Calculated properties

monoclinic CoCu2Sn4 (C2/m, monoclinic) by GGA-PBEsol → θD from the mean sound velocity 301.2 K
La3Ga (P4/mmm) by r²SCAN → θD from the mean sound velocity 147.2 K
TiB (Pnma) by r²SCAN → θD from the mean sound velocity 986.9 K; vs lab value: Debye temperature 662 K (calorimetric, traces of TiB2, low-temperature specific heat)
K2O (Pnma) by BEEF-vdW → θD from the mean sound velocity 247.8 K
LuSe2 (C2/m) by GGA-PBEsol → θD from the mean sound velocity 195.0 K
Ni3Au2Ga2 (R-3m) by r²SCAN → θD from the mean sound velocity 250.3 K
orthorhombic Cu2GeTe3 (copper germanium telluride) (Imm2, orthorhombic), at 2 GPa by r²SCAN → θD from the mean sound velocity 229.1 K
monoclinic ZnPb2S2Se (C2, monoclinic) by GGA-PBEsol → θD from the mean sound velocity 210.3 K
tetragonal MgBeZn2O4 (I-42m, tetragonal) by GGA-PBEsol → θD from the mean sound velocity 545.2 K
orthorhombic Cs2Mg2Zn6As3P3 (Fmm2, orthorhombic), Fmm2-type order, 57% pairs of dissimilar atoms by PET-OMat-S (machine-learned potential) → θD from the mean sound velocity 234.6 K
cubic MnRu2Li (Fm-3m, cubic) by GGA-PBEsol (remark: not the ground state) → θD from the mean sound velocity 406.5 K
Rb4ZrTiBi4 (I222) by GGA-PBEsol → θD from the mean sound velocity 97.51 K
trigonal La2InGaC2O2 (P3m1, trigonal) by r²SCAN → θD from the mean sound velocity 399.6 K
Sr3NbFe2O9 (P-3m1) by GGA-PBEsol → θD from the mean sound velocity 582.9 K
ZrPtO4 (I41md) by GGA-PBEsol → θD from the mean sound velocity 442.7 K
tetragonal Ba2InO3Br (P4/nmm, tetragonal) by r²SCAN → θD from the mean sound velocity 282.6 K
Zn2SnSiP4 (I-4) by r²SCAN → θD from the mean sound velocity 424.6 K
orthorhombic Pt10InPb (Pmmm, orthorhombic) by r²SCAN → θD from the mean sound velocity 205.1 K
orthorhombic In3Al2P3Sb2 (Imm2, orthorhombic) by PET-OMat-S (machine-learned potential) → θD from the mean sound velocity 275.1 K
tetragonal InGa4PSb4 (I-4, tetragonal) by GGA-PBEsol → θD from the mean sound velocity 262.1 K
rhombohedral BaRa2Ga3Si3H3 (R3, rhombohedral) by GGA-PBEsol → θD from the mean sound velocity 309.0 K
V3Al (P4/mmm) by GGA-PBEsol → θD from the mean sound velocity 522.7 K
monoclinic Mo4Mn5CrFe2 (C2/m, monoclinic) by GGA-PBEsol → θD from the mean sound velocity 553.9 K
monoclinic In5P2N2Sb (C2, monoclinic) by MACE-MPA-0 (machine-learned potential) → θD from the mean sound velocity 251.2 K
monoclinic AlInPSb (Pm, monoclinic) by MACE-MPA-0 (machine-learned potential) → θD from the mean sound velocity 261.6 K
monoclinic In3PAsSb (Pm, monoclinic) by GGA-PBEsol → θD from the mean sound velocity 232.7 K
MoPt3 (Pm-3m) by rev-vdW-DF2 → θD from the mean sound velocity 319.8 K
orthorhombic MgPt2 (Pnma, orthorhombic) by GGA-PBEsol → θD from the mean sound velocity 305.3 K
cubic MnS (manganese sulfide) (Fm-3m, cubic) by GGA-PBEsol (remark: not the ground state) → θD from the mean sound velocity 413.8 K; vs lab value: Debye temperature 419 K (NaCl type, from elastic constants)
trigonal B4P2AsSb (P3m1, trigonal) by r²SCAN → θD from the mean sound velocity 737.3 K
orthorhombic In2AlSbAs2 (Imm2, orthorhombic) by GGA-PBEsol → θD from the mean sound velocity 248.7 K
monoclinic NaHSe (sodium hydrogen selenide) (P21/m, monoclinic) by PBE0 → θD from the mean sound velocity 198.1 K